Within r²SCAN+U+rVV10, Co2PuCl8 [P-1] is found to have an E_hull of 47 meV per atom, a crystal density of 4.33 g/cc and a DFT+SOC formation energy of -1.477 eV atom⁻¹. Within r²SCAN+rVV10, RbNaGe2As2 [P3m1] is found to have an E_hull of 49 meV per atom, a cohesive energy of 3.06 eV atom⁻¹ and a crystal density of 4.34 g/cc.